DFT results

single oxygen vacancy co-decorated with H and F near the amorphous HfO₂/amorphous InGaZn₄O₇ heterointerface, at a depth of 0.6 Å in amorphous InGaZn₄O₇ from interface 1; r2SCAN (remark: one site in one model; not checked against measurements); binding energy (positive if bound) relative to a free H atom and a free F atom (charge +1 before and after): 6.26 eV; binding energy (positive if bound) relative to a free H atom and a free F atom (charge 0 before and after): 7.91 eV
an O vacancy with added H and F near the interface of amorphous Al2O3 on amorphous InGaZnO4, 2.4 Å into the amorphous InGaZnO4 from interface 1; HISS (remark: one site in one model; not checked against measurements); binding energy (positive if bound) relative to a free H atom and a free F atom (charge 0 before and after): 7.76 eV; binding energy (positive if bound) relative to a free H atom and a free F atom (Fermi level at the CBM of amorphous InGaZnO4): 8.29 eV
single oxygen vacancy co-decorated with H and F near the amorphous HfO₂/amorphous In₂O₃ heterointerface, at a depth of 0.6 Å in amorphous In₂O₃ from interface 1; HSE06 (remark: one site in one model; not checked against measurements); binding energy (positive if bound) relative to a free H atom and a free F atom (charge 0 before and after): 6.71 eV
an O vacancy with added H and F near the interface of amorphous SiO2 on amorphous InGaZnO4 (model 2), 1.2 Å into the amorphous InGaZnO4 from interface 1; HISS (remark: one site in one model; not checked against measurements); binding energy (positive if bound) relative to a free H atom and a free F atom (Fermi level at the CBM of amorphous InGaZnO4): 6.95 eV
single oxygen vacancy co-decorated with H and F near the amorphous Al₂O₃/amorphous InGaZn₄O₇ heterointerface, at a depth of 0.2 Å in amorphous Al₂O₃ from interface 1; HISS (remark: one site in one model; not checked against measurements); binding energy (positive if bound) relative to a free H atom and a free F atom (charge 0 before and after): 7.66 eV; binding energy (positive if bound) relative to a free H atom and a free F atom (Fermi level at the CBM of amorphous InGaZn4O7): 7.66 eV
single oxygen vacancy co-decorated with H and F near the amorphous HfO₂/amorphous In₃GaZn₂O₈ heterointerface, at a depth of 0.5 Å in amorphous In₃GaZn₂O₈ from interface 1; HSE06 (remark: one site in one model; a lower structure may be missing; not checked against measurements); binding energy (positive if bound) relative to a free H atom and a free F atom (charge +2 before and after): 8.48 eV; binding energy (positive if bound) relative to a free H atom and a free F atom (Fermi level at the VBM of amorphous In3GaZn2O8): 8.48 eV; binding energy (positive if bound) relative to a free H atom and a free F atom (Fermi level at mid-gap of amorphous In3GaZn2O8): 8.48 eV
single oxygen vacancy co-decorated with H and F near the amorphous HfO₂/amorphous InGa₃Zn₂O₈ heterointerface, at a depth of 0.7 Å in amorphous InGa₃Zn₂O₈ from interface 1; r2SCAN (remark: one site in one model; includes a wider rearrangement of the stack; the passivant doesn't stay bonded at the defect; not checked against measurements); binding energy (positive if bound) relative to a free H atom and a free F atom (charge +1 before and after): 6.97 eV